compound; functional; remark; result
amorphous indium tin silicon oxide (Sn/(In+Sn+Si) = 0.39, Si/(In+Sn+Si) = 0.12); r2SCAN+rVV10; "a learned potential made the glass; this method failed its lab check; its conductivities tend to be low"; thermal conductivity at 600 K from Allen-Feldman theory 0.831 W/(m K)
amorphous Te-Sb-Se (22 at.% Sb and 19 at.% Se, balance Te); r2SCAN+rVV10; "a learned potential made the glass; this method failed its lab check; its conductivities tend to be low"; thermal conductivity at 600 K from Allen-Feldman theory 0.161 W/(m K)
amorphous hafnium aluminum zirconium oxide (Al/(Hf+Al+Zr) = 0.4, Zr/(Hf+Al+Zr) = 0.12); r2SCAN+rVV10; "a learned potential made the glass; this method failed its lab check; its conductivities tend to be low"; thermal conductivity at 600 K from Allen-Feldman theory 1.11 W/(m K)
amorphous tantalum aluminum oxide (Ta0.83Al0.17O2.33); r2SCAN+rVV10; "a learned potential made the glass; this method failed its lab check; its conductivities tend to be low"; thermal conductivity at 600 K from Allen-Feldman theory 0.792 W/(m K)
amorphous Al38K25Ca21Si16 oxide; r2SCAN+rVV10; "a learned potential made the glass; this method failed its lab check; its conductivities tend to be low"; thermal conductivity at 600 K from Allen-Feldman theory 0.867 W/(m K)
amorphous Te-Ge (21 at.% Ge, balance Te); r2SCAN+rVV10; "a learned potential made the glass; this method failed its lab check; its conductivities tend to be low"; thermal conductivity at 600 K from Allen-Feldman theory 0.129 W/(m K)
amorphous S-Sb-Ge-Si (29 at.% Sb, 28 at.% Ge and 6 at.% Si, balance S); r2SCAN+rVV10; "a learned potential made the glass; this method failed its lab check; its conductivities tend to be low"; "thermal conductivity at 100 K from Allen-Feldman theory 0.150 W/(m K); thermal conductivity at 150 K from Allen-Feldman theory 0.161 W/(m K); thermal conductivity at 200 K from Allen-Feldman theory 0.166 W/(m K); thermal conductivity at 250 K from Allen-Feldman theory 0.169 W/(m K); thermal conductivity at 400 K from Allen-Feldman theory 0.172 W/(m K); thermal conductivity at 500 K from Allen-Feldman theory 0.172 W/(m K)"
amorphous hafnium aluminum oxide (Al/(Hf+Al) = 0.38); r2SCAN+rVV10; "a learned potential made the glass; this method failed its lab check; its conductivities tend to be low"; thermal conductivity at 600 K from Allen-Feldman theory 1.07 W/(m K)
amorphous Si0.833N0.167:H (40 at.% H, 1.798 g/cc); r2SCAN+rVV10; "a learned potential made the glass; the alloy has partly unmixed; this method failed its lab check; its conductivities tend to be low"; "thermal conductivity at 100 K from Allen-Feldman theory 0.258 W/(m K); thermal conductivity at 150 K from Allen-Feldman theory 0.326 W/(m K); thermal conductivity at 200 K from Allen-Feldman theory 0.368 W/(m K); thermal conductivity at 250 K from Allen-Feldman theory 0.395 W/(m K); thermal conductivity at 400 K from Allen-Feldman theory 0.437 W/(m K); thermal conductivity at 500 K from Allen-Feldman theory 0.449 W/(m K)"
amorphous Ge3Si3Se4; r2SCAN+rVV10; "a learned potential made the glass; this method failed its lab check; its conductivities tend to be low"; thermal conductivity at 600 K from Allen-Feldman theory 0.219 W/(m K)
amorphous niobium tellurium oxide (Nb0.11Te0.89O2.055); r2SCAN+rVV10; "a learned potential made the glass; this method failed its lab check; its conductivities tend to be low"; "thermal conductivity at 100 K from Allen-Feldman theory 0.304 W/(m K); thermal conductivity at 150 K from Allen-Feldman theory 0.391 W/(m K); thermal conductivity at 200 K from Allen-Feldman theory 0.453 W/(m K); thermal conductivity at 250 K from Allen-Feldman theory 0.497 W/(m K); thermal conductivity at 400 K from Allen-Feldman theory 0.571 W/(m K); thermal conductivity at 500 K from Allen-Feldman theory 0.595 W/(m K)"
amorphous hafnium silicon yttrium oxide (Si/(Hf+Si+Y) = 0.22, Y/(Hf+Si+Y) = 0.13); r2SCAN+rVV10; "a learned potential made the glass; this method failed its lab check; its conductivities tend to be low"; "thermal conductivity at 100 K from Allen-Feldman theory 0.366 W/(m K); thermal conductivity at 150 K from Allen-Feldman theory 0.502 W/(m K); thermal conductivity at 200 K from Allen-Feldman theory 0.602 W/(m K); thermal conductivity at 250 K from Allen-Feldman theory 0.675 W/(m K); thermal conductivity at 400 K from Allen-Feldman theory 0.795 W/(m K); thermal conductivity at 500 K from Allen-Feldman theory 0.833 W/(m K)"
amorphous tin zinc tungsten oxide (Zn/(Sn+Zn+W) = 0.26, W/(Sn+Zn+W) = 0.07); r2SCAN+rVV10; "a learned potential made the glass; this method failed its lab check; its conductivities tend to be low"; "thermal conductivity at 100 K from Allen-Feldman theory 0.419 W/(m K); thermal conductivity at 150 K from Allen-Feldman theory 0.552 W/(m K); thermal conductivity at 200 K from Allen-Feldman theory 0.643 W/(m K); thermal conductivity at 250 K from Allen-Feldman theory 0.706 W/(m K); thermal conductivity at 400 K from Allen-Feldman theory 0.805 W/(m K); thermal conductivity at 500 K from Allen-Feldman theory 0.835 W/(m K)"
amorphous Si56Ge44 oxide; r2SCAN+rVV10; "a learned potential made the glass; the cells have voids; this method failed its lab check; its conductivities tend to be low"; thermal conductivity at 600 K from Allen-Feldman theory 0.799 W/(m K)
amorphous Al52Hf38Si10 oxynitride with 50% N; r2SCAN+rVV10; "a learned potential made the glass; this method failed its lab check; its conductivities tend to be low"; "thermal conductivity at 100 K from Allen-Feldman theory 0.341 W/(m K); thermal conductivity at 150 K from Allen-Feldman theory 0.512 W/(m K); thermal conductivity at 200 K from Allen-Feldman theory 0.651 W/(m K); thermal conductivity at 250 K from Allen-Feldman theory 0.758 W/(m K); thermal conductivity at 400 K from Allen-Feldman theory 0.944 W/(m K); thermal conductivity at 500 K from Allen-Feldman theory 1.01 W/(m K)"
amorphous Ti-doped SiO2 (14 cation % Ti); r2SCAN+rVV10; "a learned potential made the glass; the cells have voids; this method failed its lab check; its conductivities tend to be low"; thermal conductivity at 600 K from Allen-Feldman theory 1.09 W/(m K)
amorphous Si-Ge-Te (34 at.% Ge and 31 at.% Te, balance Si); r2SCAN+rVV10; "a learned potential made the glass; this method failed its lab check; its conductivities tend to be low"; "thermal conductivity at 100 K from Allen-Feldman theory 0.167 W/(m K); thermal conductivity at 150 K from Allen-Feldman theory 0.182 W/(m K); thermal conductivity at 200 K from Allen-Feldman theory 0.189 W/(m K); thermal conductivity at 250 K from Allen-Feldman theory 0.193 W/(m K); thermal conductivity at 400 K from Allen-Feldman theory 0.197 W/(m K); thermal conductivity at 500 K from Allen-Feldman theory 0.198 W/(m K)"
amorphous bismuth lead zinc oxide (Pb/(Bi+Pb+Zn) = 0.24, Zn/(Bi+Pb+Zn) = 0.13); r2SCAN+rVV10; "a learned potential made the glass; the cells have voids; this method failed its lab check; its conductivities tend to be low"; "thermal conductivity at 100 K from Allen-Feldman theory 0.227 W/(m K); thermal conductivity at 150 K from Allen-Feldman theory 0.289 W/(m K); thermal conductivity at 200 K from Allen-Feldman theory 0.335 W/(m K); thermal conductivity at 250 K from Allen-Feldman theory 0.366 W/(m K); thermal conductivity at 400 K from Allen-Feldman theory 0.414 W/(m K); thermal conductivity at 500 K from Allen-Feldman theory 0.427 W/(m K)"
amorphous Zr-doped TiO2 (12 cation % Zr); r2SCAN+rVV10; "a learned potential made the glass; this method failed its lab check; its conductivities tend to be low"; "thermal conductivity at 100 K from Allen-Feldman theory 0.523 W/(m K); thermal conductivity at 150 K from Allen-Feldman theory 0.777 W/(m K); thermal conductivity at 200 K from Allen-Feldman theory 0.963 W/(m K); thermal conductivity at 250 K from Allen-Feldman theory 1.10 W/(m K); thermal conductivity at 400 K from Allen-Feldman theory 1.32 W/(m K); thermal conductivity at 500 K from Allen-Feldman theory 1.39 W/(m K)"
amorphous indium germanium silicon oxide (Ge/(In+Ge+Si) = 0.26, Si/(In+Ge+Si) = 0.23); r2SCAN+rVV10; "a learned potential made the glass; this method failed its lab check; its conductivities tend to be low"; "thermal conductivity at 100 K from Allen-Feldman theory 0.378 W/(m K); thermal conductivity at 150 K from Allen-Feldman theory 0.478 W/(m K); thermal conductivity at 200 K from Allen-Feldman theory 0.542 W/(m K); thermal conductivity at 250 K from Allen-Feldman theory 0.585 W/(m K); thermal conductivity at 400 K from Allen-Feldman theory 0.655 W/(m K); thermal conductivity at 500 K from Allen-Feldman theory 0.677 W/(m K)"
amorphous Se-Ge-Te (23 at.% Ge and 9 at.% Te, balance Se); r2SCAN+rVV10; "a learned potential made the glass; this method failed its lab check; its conductivities tend to be low"; "thermal conductivity at 100 K from Allen-Feldman theory 0.118 W/(m K); thermal conductivity at 150 K from Allen-Feldman theory 0.125 W/(m K); thermal conductivity at 200 K from Allen-Feldman theory 0.128 W/(m K); thermal conductivity at 250 K from Allen-Feldman theory 0.130 W/(m K); thermal conductivity at 400 K from Allen-Feldman theory 0.132 W/(m K); thermal conductivity at 500 K from Allen-Feldman theory 0.132 W/(m K)"
amorphous SiCaON (29 at.% Si, 13 at.% Ca, 31.9 at.% O and 26.1 at.% N); r2SCAN+rVV10; "a learned potential made the glass; this method failed its lab check; its conductivities tend to be low"; "thermal conductivity at 100 K from Allen-Feldman theory 0.456 W/(m K); thermal conductivity at 150 K from Allen-Feldman theory 0.658 W/(m K); thermal conductivity at 200 K from Allen-Feldman theory 0.800 W/(m K); thermal conductivity at 250 K from Allen-Feldman theory 0.901 W/(m K); thermal conductivity at 400 K from Allen-Feldman theory 1.08 W/(m K); thermal conductivity at 500 K from Allen-Feldman theory 1.14 W/(m K)"
amorphous Te-Si (18 at.% Si, balance Te); r2SCAN+rVV10; "a learned potential made the glass; this method failed its lab check; its conductivities tend to be low"; "thermal conductivity at 100 K from Allen-Feldman theory 0.118 W/(m K); thermal conductivity at 150 K from Allen-Feldman theory 0.122 W/(m K); thermal conductivity at 200 K from Allen-Feldman theory 0.124 W/(m K); thermal conductivity at 250 K from Allen-Feldman theory 0.124 W/(m K); thermal conductivity at 400 K from Allen-Feldman theory 0.125 W/(m K); thermal conductivity at 500 K from Allen-Feldman theory 0.126 W/(m K)"
amorphous hafnium aluminum lanthanum titanium oxide (Al/(Hf+Al+La+Ti) = 0.21, La/(Hf+Al+La+Ti) = 0.2, Ti/(Hf+Al+La+Ti) = 0.2); r2SCAN+rVV10; "a learned potential made the glass; this method failed its lab check; its conductivities tend to be low"; "thermal conductivity at 100 K from Allen-Feldman theory 0.382 W/(m K); thermal conductivity at 150 K from Allen-Feldman theory 0.542 W/(m K); thermal conductivity at 200 K from Allen-Feldman theory 0.665 W/(m K); thermal conductivity at 250 K from Allen-Feldman theory 0.756 W/(m K); thermal conductivity at 400 K from Allen-Feldman theory 0.905 W/(m K); thermal conductivity at 500 K from Allen-Feldman theory 0.952 W/(m K)"
amorphous Sn44In29Zn17W10 oxide; r2SCAN+rVV10; "a learned potential made the glass; this method failed its lab check; its conductivities tend to be low"; "thermal conductivity at 100 K from Allen-Feldman theory 0.418 W/(m K); thermal conductivity at 150 K from Allen-Feldman theory 0.548 W/(m K); thermal conductivity at 200 K from Allen-Feldman theory 0.637 W/(m K); thermal conductivity at 250 K from Allen-Feldman theory 0.699 W/(m K); thermal conductivity at 400 K from Allen-Feldman theory 0.797 W/(m K); thermal conductivity at 500 K from Allen-Feldman theory 0.826 W/(m K)"
amorphous hafnium aluminum oxide (Al/(Hf+Al) = 0.43); r2SCAN+rVV10; "a learned potential made the glass; this method failed its lab check; its conductivities tend to be low"; thermal conductivity at 600 K from Allen-Feldman theory 1.08 W/(m K)
amorphous Hf31Nb25W23Zr21 oxide; r2SCAN+rVV10; "a learned potential made the glass; the cells have voids; this method failed its lab check; its conductivities tend to be low"; thermal conductivity at 600 K from Allen-Feldman theory 0.771 W/(m K)
amorphous Se-Sb-Ge (23 at.% Sb and 14 at.% Ge, balance Se); r2SCAN+rVV10; "a learned potential made the glass; this method failed its lab check; its conductivities tend to be low"; thermal conductivity at 600 K from Allen-Feldman theory 0.148 W/(m K)
amorphous hafnium aluminum silicon oxide (Al/(Hf+Al+Si) = 0.27, Si/(Hf+Al+Si) = 0.2); r2SCAN+rVV10; "a learned potential made the glass; this method failed its lab check; its conductivities tend to be low"; "thermal conductivity at 100 K from Allen-Feldman theory 0.339 W/(m K); thermal conductivity at 150 K from Allen-Feldman theory 0.483 W/(m K); thermal conductivity at 200 K from Allen-Feldman theory 0.595 W/(m K); thermal conductivity at 250 K from Allen-Feldman theory 0.679 W/(m K); thermal conductivity at 400 K from Allen-Feldman theory 0.824 W/(m K); thermal conductivity at 500 K from Allen-Feldman theory 0.872 W/(m K)"
amorphous LaAlON (21.9 at.% La, 20.2 at.% Al, 47.5 at.% O and 10.4 at.% N); r2SCAN+rVV10; "a learned potential made the glass; this method failed its lab check; its conductivities tend to be low"; "thermal conductivity at 100 K from Allen-Feldman theory 0.371 W/(m K); thermal conductivity at 150 K from Allen-Feldman theory 0.516 W/(m K); thermal conductivity at 200 K from Allen-Feldman theory 0.620 W/(m K); thermal conductivity at 250 K from Allen-Feldman theory 0.692 W/(m K); thermal conductivity at 400 K from Allen-Feldman theory 0.805 W/(m K); thermal conductivity at 500 K from Allen-Feldman theory 0.840 W/(m K)"
amorphous zirconium tantalum niobium oxide (Ta/(Zr+Ta+Nb) = 0.33, Nb/(Zr+Ta+Nb) = 0.06); r2SCAN+rVV10; "a learned potential made the glass; this method failed its lab check; its conductivities tend to be low"; thermal conductivity at 600 K from Allen-Feldman theory 1.04 W/(m K)
amorphous tantalum titanium aluminum niobium oxide (Ti/(Ta+Ti+Al+Nb) = 0.28, Al/(Ta+Ti+Al+Nb) = 0.16, Nb/(Ta+Ti+Al+Nb) = 0.05); r2SCAN+rVV10; "a learned potential made the glass; this method failed its lab check; its conductivities tend to be low"; thermal conductivity at 600 K from Allen-Feldman theory 0.949 W/(m K)